Calculated properties

PBEsol predicts that oxygen replacing arsenic (OAs) in a sheet of boron arsenide (1 out of 16) (remark: doubtful) has a net spin magnetisation per cell of 0.991 μ_B. r2SCAN+rVV10 predicts that a neutral gallium vacancy defect (VGa) in trigonal ScGaAlN3 (P3m1) (24-atom supercell) (remark: doubtful: the moment doesn't fit the electron count, so bands are partly filled on this k-mesh) has a net spin magnetisation per cell of 2.462 μ_B and a largest local magnetic moment (spin contribution) of 0.270 μ_B.